Simulation summary

Crystal; Symmetry; Case; Method; Remark; Result
polar orthorhombic hafnium dioxide; Pca21, no. 29; Y_Hf defect, charge 0, spin 1/2, about C1 symmetry, nucleus: Hf with 7 O at 2.05 to 2.20 Å, 3.18 Å from the atom with the most spin; r²SCAN on HSE06 geometries; "a lower, rearranged state exists; the defect's images may have set the spin's place; the electron may be partly the host's own"; net spin on the atom (in its Voronoi cell) -0.006 electrons
diamond cubic Si; Fd-3m; Au on Si's site next to interstitial Li, charge +1, spin 3/2, about C3v symmetry, nucleus: Si with 4 Si at 2.35 to 2.36 Å, 5.86 Å from the atom with the most spin, mean of 3 alike; HSE06; the ground state is unsure; "net spin on the atom (in its Voronoi cell) 0.038 electrons; net s spin on the atom (in its PAW sphere) 0.002 electrons; net p spin on the atom (in its PAW sphere) 0.016 electrons; net d spin on the atom (in its PAW sphere) 0.001 electrons"
4H-silicon carbide; -; Cl_C–Ti_Si complex, 4H polytype, charge +2, spin 1/2, on the quasi-cubic site of C and the quasi-cubic site of Si, about Cs symmetry, nucleus: Si with 3 C at 1.82 to 1.83 Å and 1 Cl at 2.28 Å, 3.9 Å from the atom with the most spin, mean of 2 alike; HSE06; -; "net spin on the atom (in its Voronoi cell) 0.007 electrons; net s spin on the atom (in its PAW sphere) 0.001 electrons; net p spin on the atom (in its PAW sphere) 0.002 electrons; net d spin on the atom (in its PAW sphere) 0.001 electrons"
monoclinic zirconium oxide; -; La_Zr–Si_Zr complex, charge 0, spin 1/2, about C1 symmetry, nucleus: Si with 4 O at 1.63 to 1.69 Å, part of the defect, 3.07 Å from the atom with the most spin; PBEsol on HSE06 geometries; a lower, rearranged state exists; net spin on the atom (in its Voronoi cell) 0.000 electrons
cubic diamond (carbon); -; Li_C defect, charge -1, spin 1, about Cs symmetry, nucleus: C with 4 C at 1.49 to 1.55 Å, 1.49 Å from the atom with the most spin, mean of 2 alike; r²SCAN on HSE06 geometries; -; net spin on the atom (in its Voronoi cell) -0.002 electrons
HfZrO4; Pc; Si on Hf's site next to Sr on Hf's site, polar orthorhombic phase, Hf and Zr in alternate (001) planes, charge -1, spin 1/2, about C1 symmetry, nucleus: Sr with 8 O at 2.35 to 2.93 Å, part of the defect, 4.54 Å from the atom with the most spin; DD-PBE0 on HSE06 geometries; this charge is never the stable one; net spin on the atom (in its Voronoi cell) 0.005 electrons